Simulation summary

Q: What does rev-vdW-DF2 on r2SCAN+rVV10 geometries give for one argon atom on suspended defect-free monolayer 1H-WSe2 (translocation transition state) (remark: bonds of the sheet break open; new bonds form within the sheet)?
A: The net spin magnetic moment μs is 2 μ_B.

Task: estimate the r2SCAN ΔSCF on HSE06 geometries result for an O atom (bonded to 2 Zr at 1.98 to 2.03 Å with an angle of 139°; 5.3 Å from the defect's centre; 5.2 Å into the amorphous ZrO2 from the other interface) at an O vacancy (charge +1; spin moment 1 μB; 1.8 Å into the amorphous ZrO2 from the interface) in a stack of a-ZrO2/a-Al2O3 stack (remark: atoms' shifts narrowly missed their lab check; one small model of the interface; the mean of any spin-split line).
Answer: O 1s core-level shift relative to the same atom in the defect-free structure 0.15 eV

Task: estimate the PBEsol on r2SCAN geometries result for an extra Ag atom in amorphous Zr2Al2O7 (charge +2, Fermi level at mid-gap, mean over cells' lowest sites) (remark: not checked against measurements; a learned potential made the glass).
Answer: E_sol (ref. bulk Ag) 3.16 eV and solution energy relative to a free Ag atom 0.08 eV

Q: What does r2SCAN+rVV10 give for the band of the antisymmetric C-H stretch of CH3 bonded to Si (4 modes per cell) at the reacting site after the step SiMe3Cl → SiMe3* + Cl* on uncovered TiN(100) (1.2 nm² surface cell) (remark: such values missed their lab check in r2SCAN+rVV10; the product may have lower forms)?
A: The harmonic wavenumber of the lowest mode in the band is 3063 1/cm and the harmonic wavenumber of the highest mode in the band is 3100 1/cm.

Q: What does hybrid DFT (HSE06) give for O_i near the a-ZrO2/a-SiO2 interface (interface 1, 0.4 Å into a-ZrO2, charge +2: bonded to 1 O + 1 Zr, charge -2: bonded to 1 Si + 1 Zr) (remark: one site in one model)?
A: The net magnetic moment (spin only) in charge state +1 is 1 μ_B, the d(O–O), shortest bond of the O atom, q = +1 is 1.301 angstrom, the intrinsic atomic orbital (IAO) partial charge of O in charge state +1 is -0.14 e and the max. Hirshfeld spin per atom (O, q = +1) is 0.53 μ_B.

Task: estimate the RPBE//rev-vdW-DF2 result for RhCl(CO)2* → Rh(CO)2* + Cl* on Rh(211) precovered with 7.5 CO/nm² (supercell area of 1.07 nm²).
Answer: ETS − EIS, with the adsorbed reactant as initial state 0.86 eV

Task: estimate the HSE06 on r2SCAN geometries result for a Ga atom (bonded to 4 O; 3.81 Å from the defect) at an O vacancy holding one H (charge +1; as H on metal; the missing O was bonded to 2 Ga and 1 Zn; nearest metals Ga at 1.8 Å, Zn at 2.1 Å, Ga at 2.7 Å, Ga at 3.6 Å and Ga at 3.6 Å) in gallium zinc oxide (amorphous, 2 Ga per 1 Zn) (remark: such values missed their lab check; a learned potential made the glass).
Answer: C_Q(⁷¹Ga) -12.9 MHz

Task: estimate the rev-vdW-DF2 result for the band of the skeletal bend at N bonded to two C and two Ir (mixed with the skeletal bend at Ir bonded to 9 Ir and N; antisymmetric Ir-N stretch of N bonded to two C and two Ir; the 2nd highest in wavenumber of 3 such; one mode per cell) at the reacting site after the step Hf(NMe2)4 → Hf(NMe2)3* + NMe2* on bare (111)-oriented Ir (1.0 nm² surface cell) (remark: not checked against measurements; the product may have lower forms).
Answer: IR intensity per cell with the field normal to the surface 0.0 km/mol

Task: estimate the HSE06 on r2SCAN+rVV10 geometries result for t-Hf0.5Zr0.5O2 (space group P42/nmc) co-doped with 6.25% Al and 6.25% Gd on cation sites plus 3.12% compensating V_O per O site (fully relaxed, single Hf14Zr14Al2Gd2O62 SQS) (remark: the same calculation in r2SCAN+rVV10 missed its lab check; the tetragonal cell is distorted, and is tetragonal only on average).
Answer: energy referenced to the polar Pca21 structure -59.9 meV per formula unit

Q: What does r2SCAN + Kubo-Greenwood on PBEsol geometries give for randomly placed F atoms on Si sites in nickel disilicide [#225] (concentration 9% on the silicon sublattice, 5.8 per 100 sites overall, frozen ions, orientationally averaged) (remark: many defects may have changed form on relaxing; not fully relaxed)?
A: The ρ_res is 150 uOhm cm and the ρ_res/c (c = defect concentration) is 26 μΩ cm per % of sites.

Q: What does RPBE//rev-vdW-DF2 give for the reaction SiHCl3* → SiCl3* + H* on Si-terminated tetragonal MoSi2(112) precovered with 6.5 Br per nm² (1.24 nm² cell) (remark: the layer has a lower arrangement that the search missed; the surface itself rearranges; counts from the reactant's rearranged layer; the top may be too high, as its layer is in a higher form than the reactant's)?
A: The apparent activation energy relative to the gas-phase reactant is 2.85 eV.

Q: What does ωB97M-V/SMD//B3LYP-D4 give for the aqueous cleavage of the Ge-Ge bond of Ge(GeH3)(OH)2-GeH3 (a cluster model of germanium) by water (4 further explicit waters, in pure water, associative path) (remark: this method missed its lab check; the change with temperature is unreliable; ωB97M-V's barriers for Ge and SiGe are far above those from measured etch rates)?
A: The activation free energy at 80 °C (largest rise from the reactants or any earlier minimum) is 145.7 kJ/mol, the log10 of the Eyring rate constant per bond (s⁻¹) in pure water at 80 °C is -8.7, the activation free energy at 160 °C (largest rise from the reactants or any earlier minimum) is 162.8 kJ/mol and the log10 of the Eyring rate constant per bond (s⁻¹) in pure water at 160 °C is -6.7.

Task: estimate the optB88-vdW//rev-vdW-DF2 result for the reaction SiH3Br* → SiH3* + Br* on Si-terminated ZrSi2(021) (axes c < a < b) (remark: not checked against measurements).
Answer: surface reaction energy ΔE, each adsorbate in its own cell -1.60 eV

Q: What does transition-state theory on r2SCAN+rVV10 give for the reaction Si-CH3 + H2S → Si-SH + CH4 of one molecule with one Si-CH3 bond in non-crystalline SiC hydrogenated to 42 at.% H (cell formula Si40C44H60) (at a representative 1.86 Å Si–C bond, with the attacked Si coordinated by 4 C, and the leaving C by 3 H and 1 Si at 107°, 113° and 114° to that bond) (remark: not checked against measurements; the glass is a bond-switching model; may be several orders of magnitude too high; the highest of 2 saddles; no tunnelling or back reaction)?
A: The log10(k/s⁻¹) at 25 °C, with the molecule already next to the bond is -31.8 and the common logarithm of the rate per bond in s⁻¹ at sorption equilibrium with 1 bar of gas at 25 °C is -40.8.

Task: estimate the DFT (PBEsol) result for Ni [Fm-3m] (in shear on (111) along [1-10], other stresses relaxed).
Answer: min. phonon freq. (12.2% shear strain, small-supercell q-points, excl. Γ acoustic modes, imaginary if < 0) 2.12 THz

Task: estimate the r2SCAN on r2SCAN+rVV10 geometries result for a surface Ti atom (bonded to 4 O, and to O of the adsorbate; 1.5 Å below the adsorbate-free surface's top heavy atom) beside the adsorbed product of the step OH* + tBuOH → OtBu* + H2O on hydroxylated anatase TiO2(001), with 4.7 terminal OH per nm² (coverage 0.78 per nm²) (remark: the real surface's full reconstruction is left out; the product may have lower forms).
Answer: initial-state Bader charge of Ti (no core hole) 2.27 e and net Bader charge of the core-ionized titanium atom, core-hole charge included 2.06 e